crystal  symmetry  theory  result
BiGeSbO6  P312  r2SCAN meta-GGA  mean on site force constant (Bi) 140 N/m; mean on site force constant (Ge) 408 N/m; mean on site force constant (Sb) 608 N/m; mean on site force constant (O) 226 N/m
Cs3TaS4  Pnma  r2SCAN+rVV10  mean on site force constant (Cs) 30 N/m; mean on site force constant (Ta) 457 N/m; mean on site force constant (S) 124 N/m